compound & symmetry & case & experiment & method & remark & result \\
\hline
Sr$_{2}$AlNbO$_{6}$ (strontium aluminum niobate) & Fm$\bar{3}$m, #225 & Cd dopant on a Nb site, 1 out of 4 & - & r2SCAN+D3(BJ) & - & substitution energy 12.62 eV \\
Ga$_{6}$P$_{4}$AsSb & Pm, #6 & neutral P-on-Ga antisite (site 1 of 6), 24-atom supercell, referenced to the pure elements & - & DFT (r2SCAN) & doubtful & E$_{form}$ 2.78 eV \\
V$_{5}$MoFe$_{4}$ intermetallic & P4/mmm, #123 & (110) face, 8.2 Å thick film & - & DFT (r2SCAN) & doubtful & net magnetic moment μ 0.12 Bohr magnetons per atom \\
A15 Cr$_{3}$Ir & - & Pb dopant on an Ir site, 1 out of 8 & - & PET-MAD-S 1.6 (machine-learned potential) & - & substitution energy 2.80 eV \\
pyrite-type lead(IV) oxide & Pa$\bar{3}$, #205 & Rh dopant on a Pb site, 1 out of 8 & - & OFR2 & doubtful: the moment doesn't fit the electron count, so bands are partly filled on this k-mesh & total magnetization of the cell 1.451 μB; highest spin magnetic moment among all atomic sites 0.737 μB \\
Sc$_{4}$BiSe$_{2}$ (scandium bismuth selenide) & P2$_{1}$/m, #11 & neutral missing Bi atom, periodic cell with 28 atoms & - & HSE03 & - & average DOS within approximately ±0.4 eV of the Fermi level 0.594 states/eV per atom \\
Cu2ZnSiS4 & Pc & Au substituting for Zn, 1 in 4 & undoped Cu2ZnSiS4 (wurtz-stannite, Pmn21): band gap 2.99 eV (indirect, E perpendicular to c, extrapolated to 0 K) & MS0 & - & theoretical maximum bandgap in the neighbourhood of the Fermi energy 2.012 eV; theoretical gap between the highest occupied and lowest unoccupied levels 0.000 eV \\
TaSn2S4Se2 & C2/m & sheet, 2 layers & - & DFT-LDA & - & electron work function 5.64 eV \\
SrInSn$_{4}$ intermetallic & Immm, #71 & neutral missing In atom, periodic cell with 24 atoms & - & WC & - & average DOS within approximately ±0.4 eV of the Fermi level 0.431 states/eV per atom \\
HgGa$_{4}$As$_{4}$Se & R3m, #160 & - & - & PBE0 & - & theoretical maximum bandgap in the neighbourhood of the Fermi energy 1.566 eV; theoretical gap between the highest occupied and lowest unoccupied levels 1.566 eV \\
ScZr$_{4}$N$_{5}$ (scandium zirconium nitride) & I4/m, #87 & (110) face, 20.3 Å thick film & - & hybrid DFT (HSE06) & - & average DOS within approximately ±0.2 eV of the Fermi level 0.232 states/eV per atom \\
Mg$_{2}$Ir$_{3}$Zn$_{6}$ intermetallic & C2/m, #12 & neutral missing Ir atom (next to 2 Mg and 10 Zn), 33-atom supercell, referenced to the pure elements & - & DFT (PBEsol) & - & E$_{form}$ 1.25 eV \\